## free-standing (001) slab of monoclinic (P21/c) Hf0.5Zr0.5O2 with 6 cation layers, planes alternating Hf and Zr, 2×1 in-plane supercell, unpassivated, 2 Nd substituting Hf plus 1 O vacancy per 53 Å² surface cell, dopants in the top cation layer at the lower-vacuum-level face of the undoped film
r2SCAN+rVV10 results
remark: not checked against measurements; includes a lasting rearrangement of the host
solution energy (taking up hexagonal Nd2O3 and giving off monoclinic HfO2): -0.547 eV per Nd
change on doping in the vacuum-level step (face with the higher vacuum level before doping minus face with the lower vacuum level before doping): 1.43 eV